DFT results

rhombohedral germanium(II) telluride, (11-20)-oriented surface, 6.2 Å slab | DFT-PBEsol | electron affinity (EA) 4.38 eV [experiment: GeTe (R3m): electron affinity 4.2 eV (2e+20 carriers per cm³, from Al-Al2O3-GeTe junction, tunnelling)]
HfZr2S6, neutral missing Zr atom in a sheet, periodic cell with 27 atoms | DFT-HSE06 (remark: doubtful) | electron affinity (EA) 4.78 eV
Bi4Sb4SeS3Te8, sheet | DFT-PBE (remark: doubtful) | electron affinity (EA) 3.15 eV
titanium orthosilicate in Cmmm, (010)-oriented surface, 12.5 Å slab | DFT-PBE | electron affinity (EA) 6.50 eV
ordered Sc0.5Al0.5N in P3m1, (11-20)-oriented surface, 10.0 Å slab | DFT-HSE06 | electron affinity (EA) 1.75 eV
gallium monosulfide, two-dimensional crystal | DFT-PBE (remark: doubtful) | electron affinity (EA) 3.71 eV
Cu2GaAlO4 in C2/m, (010)-oriented surface, 7.4 Å slab | DFT-PBE | electron affinity (EA) 3.88 eV
Bi3SbTe6 in Pm, two-dimensional crystal, 2 monolayers | revPBE+D3 | electron affinity (EA) 4.00 eV
Mg2AsCl in R3m, (11-20)-oriented surface, 8.7 Å slab | LAK | electron affinity (EA) 4.13 eV
HgZnSSe in R3m, (11-20)-oriented surface, 12.2 Å slab | DFT-r2SCAN | electron affinity (EA) 4.58 eV
MgCd2ZnO4 in P3m1, (11-20) surface, 6.8 Å film | DFT (LDA) | electron affinity (EA) 4.75 eV
ferroelectric LiNbO3 in R3c, (11-20) surface, 7.7 Å film | HSE06@PBE | electron affinity (EA) 3.57 eV [experiment: LiNbO3 (R3c): electron affinity 1.5 eV]